First-principles data

When ordered AlP₀.₅As₀.₅ [#6] is calculated with GFN1-xTB (tight binding), the volume is 21.5 Å³ per atom.
We ran PBE on ordered Sn₀.₂Ge₀.₁Si₀.₇ [#8] (biaxially strained by -1% in the (010) plane) and found that its first-shell Si bond distance (max.) is 2.602 angstrom and its out-of-plane strain ε⊥ for the (010) orientation is 0.513 %.